Simulation summary

compound, space group, case, expt., method, remark, result
Ba₆CaSr₈(101̄1) surface, "R3̄, rhombohedral", 8.6 Å thick film, -, r2SCAN, -, work function 2.31 eV
Cu8P, I4/mmm, "(100) surface, 11.3 Å film", -, r2SCAN, -, work function 4.32 eV
Hf2TiVN4, R-3m, -, -, SevenNet-l3i5 (machine-learned potential), -, volume per atom 10.4 Å3/atom
GaRuU(101̄0) surface, "P6̄2m, hexagonal", 17.4 Å thick film, -, r2SCAN, doubtful, work function 3.10 eV
CGe₃Si₈, "Cm, monoclinic", "neutral germanium vacancy defect (next to 2 Ge and 2 Si), 36-atom supercell", -, r2SCAN, -, mean outward relaxation of the nearest neighbours around the defect -0.245 Å; maximum atomic displacement in the host lattice 0.372 Å
FePt, "Pmma, orthorhombic", -, "FePt (CuAuI type, P4/mmm): ordered moment = 2.8 μB (for Fe, 300 K, ordered, moment parallel to c, neutron diffraction)", r2SCAN+rVV10, -, density of states within about 0.4 eV of the Fermi energy 0.697 states/eV per atom; maximum local spin moment 3.246 μB
Bi₂F₈Ni, "C2/m, monoclinic", -, -, r2SCAN+rVV10, not the ground state, magnetic moment 0.18 μB per atom
CrN₂Ti, "P3̄m1, trigonal", -, -, PBEsol, not the ground state, density of states within about 0.4 eV of the Fermi energy 0.628 states/eV per atom; near-EF spin polarization 35.47 %; maximum local spin moment 2.063 μB
AlInSe₂, "P1̄, triclinic", -, -, r2SCAN, -, calculated Eg (direct) 1.597 eV
MgSn₂Y, "I4̄2m, tetragonal", "neutral yttrium-on-magnesium antisite defect, 32-atom supercell", -, PBEsol, -, density of states within about 0.4 eV of the Fermi energy 0.321 states/eV per atom
AlInMgTe₄, "Ama2, orthorhombic", -, -, AM05, doubtful: it includes the strain energy of another functional's geometry, enthalpy of formation -0.44 eV/atom
Al₂As₅BGa₂, "R3m, rhombohedral", "neutral gallium vacancy defect (site 2 of 2), 40-atom cell, chemical potentials of the pure elements", -, PBEsol, doubtful, E_f 2.66 eV
Mo₃S₇TeTi, "P3m1, trigonal", "scandium substituting for molybdenum (site 3 of 3), on 1 of 9 sublattice sites", -, PBEsol+DMFT, -, maximum PM-phase persistent d-shell moment 0.318 μB; largest instantaneous d-shell magnetic moment 1.763 μB
PdCo2NiGe2, P3m1, "(11-20) surface, 4.0 Å film", -, PBEsol, -, specific surface energy 1.68 J/m2
BeS₄Zn₃(100) surface, "I4̄2m, tetragonal", 10.5 Å thick film, -, HSE06, -, ionization potential (IP) 7.06 eV
Cl₆Cu₂Mo, -, "neutral chlorine vacancy defect in a sheet, 36-atom supercell", -, PBEsol, doubtful, work function 5.50 eV
CsFeMo₂O₈, "P3̄, trigonal", "neutral interstitial lithium, 36-atom supercell", -, r2SCAN, not the ground state, maximum atomic displacement in the host lattice 0.314 Å
Ir₃Mo, "P6₃/mmc, hexagonal", "antimony substituting for molybdenum, on 1 of 6 sublattice sites", -, LDA, -, density of states within about 0.4 eV of the Fermi energy 0.607 states/eV per atom
rocksalt NSc, -, "neutral scandium vacancy defect, 32-atom supercell", -, r2SCAN, "doubtful: a missing or small moment may come from starting with too little spin, or none", density of states within about 0.4 eV of the Fermi energy 0.255 states/eV per atom
N₅Nb₄, "I4/m, tetragonal", "carbon substituting for nitrogen (5-fold site), on 1 of 20 sublattice sites", -, PBEsol, -, density of states within about 0.4 eV of the Fermi energy 0.237 states/eV per atom
Rh2Ge, Pnma, "(100) surface, 10.8 Å film", -, HISS, -, work function 4.63 eV
AuBaBiSe₃(001) surface, "P2₁/m, monoclinic", 9.1 Å thick film, -, PET-MAD-S 1.6 (machine-learned potential), -, specific surface energy 0.37 J/m2
AlInZr₂, "P4/mmm, tetragonal", "cadmium substituting for aluminum, on 1 of 8 sublattice sites", -, r2SCAN, -, density of states within about 0.4 eV of the Fermi energy 0.634 states/eV per atom
C₂Ge₁₀SiSn₃, "Cm, monoclinic", -, -, PET-MAD-S 1.6 (machine-learned potential), -, "Voigt–Reuss–Hill shear modulus 42.80 GPa; VRH Young's modulus 108.0 GPa; highest Gamma-point phonon wavenumber of the calculated cell 541.6 cm⁻¹; energy of mixing ΔE_mix (reference states: Ge₅Si₂C and Ge₅Sn₂C, both in space group Cmm2) 16.76 meV atom⁻¹; νH 0.262; estimated Vickers hardness (empirical correlation) 6.462 GPa"
C₂Co₃Cr₄Ir, "Cm, monoclinic", -, -, PBEsol, -, volume per atom 10.1 Å3/atom
AlMn, "Pm3̄m, cubic", "rhenium substituting for aluminum, on 1 of 16 sublattice sites", -, PBEsol, doubtful, cell spin magnetic moment 25.52 μB
CaLa3InSnGe4, Pm, -, -, PBEsol, -, calculated energy band gap 0.00 eV
A15 InNb₃, -, "zirconium substituting for indium, on 1 of 8 sublattice sites", -, PBEsol, -, density of states within about 0.4 eV of the Fermi energy 1.172 states/eV per atom
CuHfKS₃, "Cmcm, orthorhombic", "neutral copper-on-hafnium antisite defect, 36-atom supercell", -, r2SCAN, -, mean outward relaxation of the nearest neighbours around the defect -0.031 Å; maximum atomic displacement in the host lattice 0.080 Å
CaMn₇O₁₂, "Im3̄, cubic", "neutral oxygen vacancy defect, 40-atom cell, chemical potentials of the pure elements", -, HSE06, not the ground state; doubtful: it includes the strain energy of another functional's geometry, E_f 3.12 eV
Pt₂ScZn, "P6₃/mmc, hexagonal", "neutral scandium interstitial, 32-atom cell, chemical potentials of the pure elements", -, HSE06, doubtful: it includes the strain energy of another functional's geometry, E_f -1.44 eV
RuOs2Pd4, C2/m, -, -, r2SCAN+SOC, -, density of states within about 0.4 eV of the Fermi energy 0.995 states/eV per atom